Simulation summary

Compound, Space group, System, Method, Remark, Result
monoclinic hafnium dioxide, -, "W_Hf–Y_Hf, charge 0, spin 1/2, about C1 symmetry, nucleus: Hf with 7 O at 2.04 to 2.33 Å, 3.42 Å from the atom with the most spin", DD-PBE0 on HSE06 geometries, -, net spin within the atom's Voronoi cell 0.008 electrons
amorphous indium zinc oxide with an atomic In:Zn ratio of 1:1, -, "Zn atom (bonded to 4 O; 3.39 Å from the defect) at an O vacancy (charge +2; the missing O was bonded to 1 In and 2 Zn; nearest metals Zn at 2.0 Å, In at 2.1 Å, Zn at 2.4 Å, Zn at 3.4 Å and Zn at 3.4 Å)", DFT-r2SCAN, "not checked against measurements; a learned potential made the glass; includes a lasting rearrangement of the glass; without the cell's charged background, about 0.2 eV higher per unit of positive charge; with the core hole its sign may differ", initial-state Zn 1s binding energy relative to the average for zinc in the defect-free film 0.04 eV; initial-state chemical shift of the Zn 1s XPS binding energy from the same atom's defect-free value 0.23 eV
H-terminated Si₀.₅Ge₀.₅(100)-(2×1) with one H per dimer atom, -, "etch step (*Si)2(*SiH)Ge(OH) + H2O(g) + H2O(g) → (*Si)2Ge(OH)2 + *SiH2 + H2O(g) (H2O breaking the Ge-Si dimer bond, with a second H2O as the proton's relay), Ge site, starting coordination 1 O (1.81 Å) + 3 Si (2.40, 2.41, 2.46 Å), rupture of the 2.46 Å bond, lateral cell area 1.22 nm²", r2SCAN+rVV10, not checked against measurements; one random arrangement of the alloy, "coadsorption energy E_coads of both reactant molecules (negative = bound) -1.03 eV; net energy change from isolated reactants to isolated products -0.36 eV; reaction energy ΔEr (free reactants to adsorbed products, desorption excluded) -0.69 eV; desorption energy E_des of the volatile product 0.33 eV"
pristine In₀.₅Ga₀.₅As(110), -, "C atom (bonded to H and 2 C) of intact adsorbed hexafluoroacetylacetone (enol), coverage 0.69 × 10¹⁴ cm⁻²", r2SCAN ΔSCF on r2SCAN+rVV10 geometries, "its lab check passed, but had no case like this; the alloy is an ordered stand-in", "C 1s binding energy (referenced to the vacuum level of the adsorbate-free surface, calibrated to one measured line) 289.16 eV"
"In-Ga-Zn oxide (amorphous, 2:1:3 metal atomic ratio)", -, "O atom (bonded to 4 Zn; 3.65 Å from the defect) at an O vacancy (charge +2; the missing O was bonded to 2 Ga and 2 Zn; nearest metals Ga at 2.1 Å, Zn at 2.2 Å, Zn at 2.4 Å, Ga at 2.4 Å and Zn at 3.2 Å)", DFT-r2SCAN, such values missed their lab check; a learned potential made the glass, electric quadrupole coupling constant C_Q of the O-17 nucleus 3.79 MHz; quadrupole asymmetry parameter η 0.36
bare Au(111), -, "ordered monolayer of the thiol C11H24OS (R-SH → RS* + ½ H2, R = 11-hydroxyundecyl), 3.92 molecules per nm², 2 per cell", rev-vdW-DF2, not checked against measurements; without the metal adatoms that real thiolates bind; without the herringbone reconstruction, "ΔE_rxn per molecule (vs uncoated surface + gas, negative if favourable) -1.47 eV; monolayer formation energy per unit area from the uncoated surface and the gas (negative if favourable) -5.8 eV/nm²"
"Si₃H₈* → SiH₃SiHSiH₃* + H* on CoSi(100) (Co/Si-terminated) with 0.6 nm⁻² of preadsorbed 1,4-diisopropyl-1,4-diazabutadiene", -, "1.56 nm² cell, iPr-dad: 1,4-diisopropyl-1,4-diazabutadiene", harmonic transition-state theory on optB88-vdW//rev-vdW-DF2, the same calculation in rev-vdW-DF2 missed its lab check on clean surfaces' barriers; an adsorbate has partly split; an adsorbed state may be short-lived; it may split as it lands, log10 of the forward rate coefficient in s⁻¹ at 200 °C 10.3; log10 of the forward rate coefficient in s⁻¹ at 300 °C 10.9; log10 of the forward rate coefficient in s⁻¹ at 400 °C 11.3
MoP, P-6m2, "Os migration by the vacancy mechanism, on Mo's site, paired with a vacancy of Mo", RPBE on r2SCAN geometries, not checked against measurements; a structure wasn't relaxed in its final electronic state, "vacancy–solute binding energy, positive for attraction 0.22 eV"
oxidation of the Ge–H bond in the Ge cluster model GeH₂(GeH₃)-H by H₂SO₅ in aqueous solution, -, "microsolvated by 3 additional waters, 1 M etchant with its components preassociated, oxidation in a single step", r2SCAN-D4/SMD//B3LYP-D4, "this method missed its lab check; B3LYP-D4 and ωB97M-V disagree, so the saddle may be misplaced; ωB97M-V's barriers for Ge and SiGe are far above those from measured etch rates", largest free energy barrier at 25 °C measured from the reactants or any preceding minimum 61.7 kJ mol⁻¹; log10(k_Eyring/s⁻¹) per bond at 25 °C with 1 mol/L pre-associated etchant 2.0
"In-Ga-Zn oxide (amorphous, 10:1:1 metal atomic ratio)", -, "O atom (bonded to 3 In and 1 Zn; 2.80 Å from the defect) at an O vacancy (charge 0; the missing O was bonded to 4 In; nearest metals In at 1.5 Å, In at 1.9 Å, In at 2.4 Å, In at 2.6 Å and In at 3.7 Å)", HSE06 on r2SCAN geometries, "such values missed their lab check; a learned potential made the glass; includes a lasting rearrangement of the glass; the sign means little, as η is near 1", electric quadrupole coupling constant C_Q of the O-17 nucleus 2.30 MHz
α-cristobalite SiO2(101) with 4.9 single silanols per nm², -, "band of the bend of OH bonded to Si (mixed with the Si-O stretch of OH bonded to Si; motion of the slab's own bonds; the lower in wavenumber of 2 such; one mode per cell) at the reacting site before the step O-SiMe3* + AlCl3 → O-AlCl2* + SiMe3Cl (earlier: SiMe3(NMe2) binds at O-H and loses NMe2 as HNMe2), 1.6 nm² cell", r2SCAN+rVV10, not checked against measurements, IR band intensity per simulation cell (electric field along the surface normal) 0.7 km/mol
monoclinic zirconium oxide, -, "C_O–La_Zr, charge 0, spin 1/2, on the O site with 4 Zr at a mean 2.21 Å, about C1 symmetry, nucleus: Zr with 6 O at 2.02 to 2.39 Å and 1 C at 2.15 Å, 2.15 Å from the atom with the most spin", DD-PBE0 on HSE06 geometries, -, e²qQ/h (⁹¹Zr) -59.5 MHz; net spin within the atom's Voronoi cell 0.009 electrons
clean nickel (111) surface, -, "ordered monolayer of C6H6O (R-OH → RO* + ½ H2, R = phenyl), 3.85 molecules/nm², 2 per cell", rev-vdW-DF2, "a ring has leant over, and binds through its carbons", "average number of bonds between adsorbate and surface, Nb 5 per molecule; average O–Ni bond length (molecule–surface) 2.00 angstrom; average C–Ni bond length (molecule–surface) 2.09 angstrom"
reaction HCOOH* → HCO* + OH* on Ru(0001) precovered with 2.9 tmm per nm², -, "1.02 nm² cell, tmm: trimethylenemethane", RPBE//rev-vdW-DF2, any barrier to entering the layer is left out, transition-state energy referenced to the vapor-phase reactant 1.29 eV
gaseous Co(Me-amd)(HCOO), -, "Me-amd: N,N'-dimethylacetamidinate", r2SCAN-D4//ωB97X-D3(BJ), -, energy of the doublet relative to the quartet 14.7 kJ mol⁻¹
gaseous SiH2ClOCH2CH3, -, -, ωB97X-D3(BJ), -, dipole moment μ 1.73 D
clean rutile SnO₂ (110) surface, -, "ordered monolayer of the amine C8H19N (R-NH2 → RNH2*, R = octyl), 2.33 molecules/nm², 1 per cell", rev-vdW-DF2, sensitive to the slab's thickness, "no. of gauche bonds in tails 0 per cell; average number of bonds between adsorbate and surface, Nb 1 per molecule; adsorbate–surface N–Sn bond length 2.26 angstrom"
W substituting for Co at the Σ3 (112)[1-10] symmetric tilt grain boundary in fluorite CoSi2, -, 0.96 solute atoms per nm², PBEsol + Landauer transport, the same calculation in r2SCAN missed its lab check on pure metals' clean boundaries; may not be converged, increase in resistance-area product over the clean boundary 0.34 fΩ m²; RA product 1.94 fΩ m²; average reflection probability R 61.3 %; conductance per area from the Landauer formula 0.3161 ×10¹⁵ S/m²
the reaction NiCl2* + SiCl3* → NiCl* + SiCl4* on Ni/Si-terminated NiSi(010) (axes b < a < c), -, -, RPBE//rev-vdW-DF2, -, E_act vs. separately adsorbed reactants 0.73 eV
Ni3Al, Pm-3m, "L12 structure, in tension along [100], other stresses relaxed", DFT-PBEsol, -, stored elastic energy at 1% elongation 0.5 meV atom⁻¹; stored elastic energy at 2.5% elongation 3.3 meV atom⁻¹; stored elastic energy at 5% elongation 12.9 meV atom⁻¹; stored elastic energy at 7.5% elongation 29.3 meV atom⁻¹; stored elastic energy at 10% elongation 52.3 meV atom⁻¹
"γ-InSe in space group R3m with Cl on 3.12% of its Se sites, N(Cl) = 5.3×10²⁰ cm⁻³", -, "bulk layered compound, periodically repeated neutral dopant, 3-fold In-coordinated site in the top half of its layer along z, undoped r2SCAN+rVV10 lattice parameters, scalar-relativistic", LAK on r2SCAN+rVV10 geometries, the same calculation in HSE06 missed its lab check, rigid-band optical mass m*_opt along c of the undoped crystal at matched electron density 0.324 m_0; Drude effective mass transverse to the c axis of the dopant-free host with the same number of electrons in rigid bands 0.370 m_0
bare InN(101̄0) surface, -, "reaction H2O(g) → OH* + H* (dissociative adsorption; OH goes to the In atom and H to the N atom) at two top atoms that face each other across a trough (bare In and bare N), slab model with a 1.61 nm² lateral cell", r2SCAN+rVV10, this method missed its lab check on barriers; no saddle was found; the barrier from the intact adsorbed state is unknown, activation barrier from the start of the path 0.00 eV
NbB₂ (niobium diboride), P6/mmm, Pt_B, optB86b-vdW on r2SCAN geometries, not checked against measurements, "Pt impurity formation energy, referenced to bulk Pt and bulk B 2.22 eV"
F dopant at the O site of amorphous Ga-Zn-O with cation ratio Ga:Zn = 2:1, -, at an O site with original bond lengths of 1.82 and 1.95 Å (Ga–O) and 1.98 Å (Zn–O), HISS, a learned potential made the glass; not checked against measurements; one site in one model, "energy change on filling the oxygen vacancy from ½F₂ (charge 0 before and +1 after, Fermi level at the conduction band edge, negative if favourable) -3.91 eV; energy change on filling the oxygen vacancy from ½F₂ (charge +2 before and +1 after, Fermi level at the conduction band edge, negative if favourable) -5.37 eV"